Computed values

Calculations on the point defect Pt_{Si} in 4H-SiC (4H polytype, charge +1, spin 1/2, on the hexagonal site of Si, about Cs symmetry, nucleus: Pt with 4 C at 2.01 to 2.07 Å, part of the defect and with the most spin) with DD-PBE0 on HSE06 geometries yield a local spin population from Voronoi analysis of 0.296 electrons.
Calculations on the Si_{Hf}-Nb_{Hf} complex in m-HfO2 (charge -1, spin 1, about C1 symmetry, nucleus: Si with 5 O at 1.69 to 1.86 Å, part of the defect, 3.26 Å from the atom with the most spin) with PBEsol on HSE06 geometries yield a local spin population from Voronoi analysis of 0.029 electrons.
With HSE06, we obtain for the Zn_{Al}-Y_{Al} complex in wurtzite AlN (charge 0, spin 1/2, about Cs symmetry, nucleus: Y with 5 N at 2.14 to 2.82 Å, part of the defect, 2.17 Å from the atom with the most spin) a local spin population from Voronoi analysis of 0.031 electrons, a l = 0 projected spin population in the atom's PAW sphere of 0.001 electrons, a p-orbital spin population in the atom's PAW sphere of 0.042 electrons, a d contribution to the site's PAW-sphere spin magnetisation of 0.036 electrons and a f-electron spin density integrated over the atomic PAW sphere of 0.007 electrons.
With PBEsol on HSE06 geometries, we obtain for the O_{i}-Zr_{La} complex in A-La2O3 (charge 0, spin 1/2, about Cs symmetry, nucleus: La with 7 O at 2.28 to 2.78 Å, 5.51 Å from the atom with the most spin) (remark: this charge is never the stable one) a local spin population from Voronoi analysis of 0.002 electrons.
Calculations on Cl on O's site next to La on Zr's site in monoclinic ZrO2 in P21/c (charge -1, spin 1/2, on the O site with 3 Zr at a mean 2.09 Å, about C1 symmetry, nucleus: Zr with 7 O at 2.05 to 2.28 Å, 5.57 Å from the atom with the most spin) with PBEsol on HSE06 geometries yield a local spin population from Voronoi analysis of 0.008 electrons.
With DD-PBE0 on HSE06 geometries, we obtain for the V_{Ga}-S_{P} complex in cubic GaP (charge 0, spin 1, about C3v symmetry, nucleus: P with 4 Ga at 2.36 to 2.38 Å, 3.93 Å from the atom with the most spin, mean of 6 alike) a local spin population from Voronoi analysis of 0.041 electrons.
With PBEsol on HSE06 geometries, we obtain for the H_{i}-Sc_{Hf} complex in HfZrO4 in Pc (polar orthorhombic phase, Hf and Zr in alternate (001) planes, charge -1, spin 1/2, about C1 symmetry, nucleus: Zr with 7 O at 2.05 to 2.25 Å, 3.54 Å from the atom with the most spin) (remark: this charge is never the stable one) a local spin population from Voronoi analysis of 0.025 electrons.
Calculations on the point defect W_{C} in cubic diamond (C) (charge -1, spin 1/2, about D2d symmetry, nucleus: C with 3 C at 1.50 Å and 1 W at 1.86 Å, 1.86 Å from the atom with the most spin, mean of 4 alike) with r2SCAN on HSE06 geometries yield a local spin population from Voronoi analysis of 0.026 electrons.
With HSE06, we obtain for S on Si's site next to interstitial F in diamond cubic Si in Fd-3m (charge 0, spin 1/2, about Cs symmetry, nucleus: Si with 1 S at 2.31 Å and 3 Si at 2.33 to 2.36 Å, 3.96 Å from the atom with the most spin) (remark: probably depends on the cell's size; sensitive to the k-mesh) a local spin population from Voronoi analysis of 0.058 electrons, a l = 0 projected spin population in the atom's PAW sphere of 0.001 electrons, a p-orbital spin population in the atom's PAW sphere of 0.017 electrons and a d contribution to the site's PAW-sphere spin magnetisation of 0.001 electrons.
With r2SCAN on HSE06 geometries, we obtain for the Hf_{Si}-Hf_{Si} complex in low quartz (SiO2) (charge -1, spin 1/2, about C1 symmetry, nucleus: Si with 4 O at 1.58 to 1.63 Å, 5.15 Å from the atom with the most spin) a local spin population from Voronoi analysis of 0.005 electrons.
With HSE06, we obtain for the Si_{N}-Mg_{Si} complex in beta-Si3N4 (charge -2, spin 1/2, on the N site with 3 Si at a mean 1.74 Å, about Cs symmetry, nucleus: Si with 2 Si at 2.21 Å and 1 Mg at 2.46 Å, part of the defect and with the most spin) a local spin population from Voronoi analysis of 0.473 electrons, a l = 0 projected spin population in the atom's PAW sphere of 0.010 electrons, a p-orbital spin population in the atom's PAW sphere of 0.212 electrons and a d contribution to the site's PAW-sphere spin magnetisation of 0.006 electrons.
Calculations on the Ti_{Hf}-F_{O} complex in zircon-type HfSiO4 (charge 0, spin 1/2, about Cs symmetry, nucleus: Ti with 7 O at 2.01 to 2.33 Å, part of the defect and with the most spin) with r2SCAN on HSE06 geometries yield a local spin population from Voronoi analysis of 0.921 electrons.
With PBEsol on HSE06 geometries, we obtain for the V_{P}-Se_{P} complex in zinc-blende InP in F-43m (charge +1, spin 1/2, about C1 symmetry, nucleus: P with 4 In at 2.55 to 2.56 Å, 2.56 Å from the atom with the most spin) (remark: this charge is never the stable one) a local spin population from Voronoi analysis of 0.051 electrons.
Calculations on the Ta_{Sn}-Ga_{Sn} complex in cassiterite (SnO2) (charge +1, spin 1/2, about Cs symmetry, nucleus: Sn with 6 O at 2.05 to 2.09 Å, 4.73 Å from the atom with the most spin, mean of 2 alike) with r2SCAN on HSE06 geometries yield a local spin population from Voronoi analysis of 0.000 electrons.
Calculations on the O_{i}-F_{i} complex in zinc-blende SiGe in F-43m (an ordered alloy, charge 0, spin 1/2, about Cs symmetry, nucleus: Ge with 3 Si at 2.38 to 2.40 Å and 1 O at 2.61 Å, with the most spin) with r2SCAN on HSE06 geometries (remark: this charge is never the stable one; sensitive to the k-mesh) yield a local spin population from Voronoi analysis of 0.327 electrons.